r2SCAN on HSE06 geometries run on HfZrO₄ [Pc], silicon incorporated on the hafnium sublattice paired with gallium incorporated on the hafnium sublattice, polar orthorhombic phase, Hf and Zr in alternate (001) planes, charge 0, spin 1/2, about C1 symmetry, nucleus: Zr with 7 O at 2.04 to 2.33 Å, 3.45 Å from the atom with the most spin (remark: a lower, rearranged state exists) finished: spin-up minus spin-down electron count in the atom's Voronoi cell = -0.002 electrons
r2SCAN on HSE06 geometries run on wurtzite GaN [P6₃mc], phosphorus incorporated on the nitrogen sublattice paired with fluorine incorporated on the nitrogen sublattice, charge +1, spin 1/2, about C1 symmetry, nucleus: Ga with 4 N at 1.93 to 1.95 Å, 5.17 Å from the atom with the most spin (remark: this charge is never the stable one) finished: spin-up minus spin-down electron count in the atom's Voronoi cell = 0.007 electrons
DD-PBE0 on HSE06 geometries run on monoclinic HfO2 [P21/c], Lu on Hf's site next to W on Hf's site, charge -1, spin 1, about C1 symmetry, nucleus: W with 7 O at 1.99 to 2.19 Å, part of the defect and with the most spin finished: spin-up minus spin-down electron count in the atom's Voronoi cell = 1.496 electrons
hybrid DFT (HSE06) run on α-Al₂O₃ [R-3c], nitrogen incorporated on the oxygen sublattice paired with fluorine incorporated on the oxygen sublattice, charge +1, spin 1/2, about C1 symmetry, nucleus: F with 3 Al at 1.89 to 2.16 Å, part of the defect, 2.66 Å from the atom with the most spin finished: spin-up minus spin-down electron count in the atom's Voronoi cell = -0.001 electrons
r2SCAN on HSE06 geometries run on zircon (ZrSiO₄), hydrogen interstitial defect paired with a hydrogen interstitial defect, charge +1, spin 1/2, about C1 symmetry, nucleus: Si with 4 O at 1.60 to 1.69 Å, 3.87 Å from the atom with the most spin (remark: this charge is never the stable one) finished: spin-up minus spin-down electron count in the atom's Voronoi cell = 0.001 electrons
r2SCAN on HSE06 geometries run on diamond cubic Si [Fd-3m], W on Si's site, charge -1, spin 1/2, about D2d symmetry, nucleus: Si with 4 Si at 2.36 Å, 6.66 Å from the atom with the most spin, mean of 8 alike finished: spin-up minus spin-down electron count in the atom's Voronoi cell = -0.001 electrons
r2SCAN on HSE06 geometries run on zinc-blende SiGe, manganese interstitial defect, an ordered alloy, charge 0, spin 3/2, about C3v symmetry, nucleus: Si with 4 Ge at 2.38 to 2.40 Å, 4.64 Å from the atom with the most spin, mean of 3 alike (remark: the ground state is unsure) finished: spin-up minus spin-down electron count in the atom's Voronoi cell = 0.000 electrons
hybrid DFT (HSE06) run on Ge-I, indium–vacancy pair, at the measured lattice, charge -2, spin 1/2, about C2h symmetry, nucleus: Ge with 3 Ge at 2.46 to 2.49 Å and 1 In at 2.83 Å, 3.74 Å from the atom with the most spin, mean of 2 alike (remark: probably depends on the cell's size; sensitive to the k-mesh) finished: spin-up minus spin-down electron count in the atom's Voronoi cell = -0.002 electrons, s-projected spin magnetization within the atom's PAW sphere = -0.002 electrons
hybrid DFT (HSE06) run on rutile SnO₂ [P4₂/mnm], platinum incorporated on the tin sublattice, charge +1, spin 1/2, about D2h symmetry, nucleus: Sn with 6 O at 2.06 to 2.07 Å, 5.87 Å from the atom with the most spin, mean of 4 alike finished: spin-up minus spin-down electron count in the atom's Voronoi cell = 0.000 electrons
r2SCAN on HSE06 geometries run on 3C-SiC, boron incorporated on the carbon sublattice paired with boron incorporated on the carbon sublattice, 3C polytype, charge +1, spin 1/2, about Cs symmetry, nucleus: C with 4 Si at 1.84 to 1.91 Å, 3.14 Å from the atom with the most spin (remark: probably depends on the cell's size) finished: spin-up minus spin-down electron count in the atom's Voronoi cell = 0.036 electrons
DD-PBE0 on HSE06 geometries run on zinc-blende GaP [F-43m], Cu on Ga's site, charge 0, spin 1, about C3v symmetry, nucleus: P with 4 Ga at 2.36 to 2.38 Å, 5.92 Å from the atom with the most spin, mean of 6 alike (remark: sensitive to the k-mesh) finished: spin-up minus spin-down electron count in the atom's Voronoi cell = 0.039 electrons
r2SCAN on HSE06 geometries run on diamond (C), tin–vacancy pair, charge -1, spin 1/2, about C2h symmetry, nucleus: C with 4 C at 1.51 to 1.55 Å, 1.51 Å from the atom with the most spin, mean of 4 alike finished: spin-up minus spin-down electron count in the atom's Voronoi cell = -0.002 electrons
PBEsol on HSE06 geometries run on HfSiO4 [I41/amd], Si on Hf's site next to Si on Hf's site, charge +2, spin 1, about C1 symmetry, nucleus: Si with 4 O at 1.60 to 1.70 Å, 1.7 Å from the atom with the most spin finished: spin-up minus spin-down electron count in the atom's Voronoi cell = -0.006 electrons
DD-PBE0 on HSE06 geometries run on cubic Y₂O₃, hydrogen interstitial defect paired with zirconium incorporated on the yttrium sublattice, charge -1, spin 1/2, on the Y site with 6 O at a mean 2.28 Å, about C1 symmetry, nucleus: Zr with 6 O at 2.15 to 2.26 Å, part of the defect and with the most spin finished: spin-up minus spin-down electron count in the atom's Voronoi cell = 0.430 electrons
DD-PBE0 on HSE06 geometries run on zinc-blende GaAs [F-43m], manganese incorporated on the gallium sublattice, charge 0, spin 2, about C3v symmetry, nucleus: Mn with 4 As at 2.50 to 2.52 Å, part of the defect and with the most spin finished: spin-up minus spin-down electron count in the atom's Voronoi cell = 4.388 electrons
hybrid DFT (HSE06) run on β-Si₃N₄, silver interstitial defect, charge 0, spin 1/2, about C3h symmetry, nucleus: Si with 4 N at 1.72 to 1.77 Å, 2.71 Å from the atom with the most spin, mean of 3 alike finished: spin-up minus spin-down electron count in the atom's Voronoi cell = 0.016 electrons, Np↑ − Np↓ in the atom's PAW sphere = 0.001 electrons, atomic d spin population ρd (PAW sphere) = 0.003 electrons
hybrid DFT (HSE06) run on Si₂N₂O [Cmc2₁], nickel incorporated on the silicon sublattice, charge +1, spin 5/2, about C1 symmetry, nucleus: Si with 1 O at 1.61 Å and 3 N at 1.70 to 1.75 Å, 3.06 Å from the atom with the most spin finished: spin-up minus spin-down electron count in the atom's Voronoi cell = 0.006 electrons, s-projected spin magnetization within the atom's PAW sphere = -0.002 electrons, Np↑ − Np↓ in the atom's PAW sphere = -0.005 electrons, atomic d spin population ρd (PAW sphere) = 0.005 electrons
r2SCAN on HSE06 geometries run on rutile TiO₂ [P4₂/mnm], fluorine incorporated on the oxygen sublattice paired with fluorine incorporated on the oxygen sublattice, charge 0, spin 1, about C2 symmetry, nucleus: Ti with 6 O at 2.00 to 2.03 Å, with the most spin, mean of 2 alike finished: spin-up minus spin-down electron count in the atom's Voronoi cell = 0.485 electrons
PBEsol on HSE06 geometries run on monoclinic ZrO₂, strontium incorporated on the zirconium sublattice paired with fluorine incorporated on the oxygen sublattice, charge 0, spin 1/2, on the O site with 3 Zr at a mean 2.09 Å, about C1 symmetry, nucleus: F with 2 Zr at 2.09 to 2.23 Å and 1 Sr at 2.30 Å, part of the defect, 3.1 Å from the atom with the most spin (remark: this charge is never the stable one) finished: spin-up minus spin-down electron count in the atom's Voronoi cell = 0.000 electrons
r2SCAN on HSE06 geometries run on rock-salt MgO, titanium incorporated on the magnesium sublattice paired with sodium incorporated on the magnesium sublattice, charge -1, spin 1, about C2v symmetry, nucleus: O with 5 Mg at 2.07 to 2.13 Å and 1 Ti at 2.17 Å, 2.17 Å from the atom with the most spin, mean of 2 alike finished: spin-up minus spin-down electron count in the atom's Voronoi cell = 0.032 electrons
hybrid DFT (HSE06) run on beta-Ga₂O₃, iridium incorporated on the gallium sublattice, charge +1, spin 1/2, on the Ga site with 6 O at a mean 2.00 Å, about Cs symmetry, nucleus: Ga with 4 O at 1.82 to 1.88 Å, 3.37 Å from the atom with the most spin, mean of 2 alike finished: spin-up minus spin-down electron count in the atom's Voronoi cell = 0.000 electrons, s-projected spin magnetization within the atom's PAW sphere = -0.001 electrons, Np↑ − Np↓ in the atom's PAW sphere = -0.002 electrons, atomic d spin population ρd (PAW sphere) = 0.001 electrons
PBEsol on HSE06 geometries run on cubic BN, missing boron atom paired with silicon incorporated on the boron sublattice, charge 0, spin 1, about Cs symmetry, nucleus: Si with 4 N at 1.62 to 1.72 Å, part of the defect, 4.0 Å from the atom with the most spin finished: spin-up minus spin-down electron count in the atom's Voronoi cell = 0.005 electrons
DD-PBE0 on HSE06 geometries run on ZB InP, indium-on-phosphorus antisite, charge +1, spin 3/2, about Td symmetry, nucleus: P with 4 In at 2.55 to 2.56 Å, 8.38 Å from the atom with the most spin, mean of 12 alike finished: spin-up minus spin-down electron count in the atom's Voronoi cell = 0.016 electrons
hybrid DFT (HSE06) run on alpha-quartz SiO₂ [P3₂21], sodium interstitial defect paired with boron incorporated on the silicon sublattice, charge +1, spin 1/2, about C1 symmetry, nucleus: Si with 4 O at 1.59 to 1.67 Å, 1.67 Å from the atom with the most spin (remark: not fully relaxed) finished: spin-up minus spin-down electron count in the atom's Voronoi cell = -0.006 electrons, s-projected spin magnetization within the atom's PAW sphere = -0.004 electrons, Np↑ − Np↓ in the atom's PAW sphere = -0.009 electrons